Calculated properties

formula & method & result \\
\hline
CoCp adsorbed on Co/Si-terminated CoSi(100) & rev-vdW-DF2 & shortest bond from adsorbate Co to surface Si 2.21 Å; shortest bond from adsorbate Co to surface Co 2.60 Å; longest Co-C bond length within the adsorbate 2.10 Å; longest C-C bond length within the adsorbate 1.44 Å \\
CoCp adsorbed on Co/Si-terminated CoSi2(110) & rev-vdW-DF2 & shortest bond from adsorbate Co to surface Si 2.33 Å; shortest bond from adsorbate Co to surface Co 2.62 Å; shortest bond from adsorbate C to surface Si 1.96 Å; shortest bond from adsorbate C to surface Co 2.19 Å; longest Co-C bond length within the adsorbate 2.14 Å; longest C-C bond length within the adsorbate 1.51 Å \\